Simulation summary

Compound, Space group, System, Theory, Remark, Result
Pb5S2SeTe2, "I4mm, no. 107", +3% biaxial strain parallel to (110), DFT (PBEsol), -, atomic volume 31.4 Å³/atom
Ta2Nb3Au, "Cmmm, no. 65", -, vdW-DF-C09, -, atomic volume 17.5 Å³/atom
Ge4Si7C, "P3m1, no. 156", -, r2SCAN meta-GGA, -, atomic volume 19.3 Å³/atom
NaPuCO5, "P63/mmc, no. 194", +2.4% biaxial strain parallel to (11-20), PET-OMat-S (machine-learned potential), -, "E(ε) − E(0) 2.929 meV atom⁻¹; average in-plane normal stress (+ tensile, − compressive) 1.376 GPa"
Mg4SSe2Te, "C2, no. 5", -, BLYP, -, calculated band gap 2.31 eV
BaZnBiH, "P3m1, no. 156", fixed SrZnBiH cell, DFT (PBEsol), -, K0 59 GPa
Zn3Pb5Se4Te4, Cm, -, DFT (PBEsol), -, formation enthalpy -0.30 eV/atom
Ti6Sb2O, "C2/m, no. 12", -, SevenNet-0 (machine-learned potential), -, lowest zone-center optical phonon frequency (negative if imaginary) 73.20 cm⁻¹
Ga2SeS, Cm, -, DSH, "doubtful: the step to a band edge, which was taken from another method's bands, may not hold here", calculated band gap 2.20 eV
RhPdIn2, P4/mmm, started as P4/mmm (form 1), DFT (PBEsol), -, formation enthalpy -0.46 eV/atom
KScRu2O6, "P4/mmm, no. 123", at 3 GPa, AM05, -, density of states within about 0.2 eV of the Fermi energy 0.588 states/eV per atom
Sr2PI, R-3m, on the lattice of Sr2AsI, DFT (PBEsol), -, elastic stiffness constant C13 14.84 GPa; elastic stiffness constant C33 40.93 GPa; elastic stiffness constant C44 16.23 GPa; isotropic Poisson ratio (VRH) 0.227; isotropic aggregate VP 3.551 km s⁻¹; aggregate shear-wave velocity VS 2.110 km s⁻¹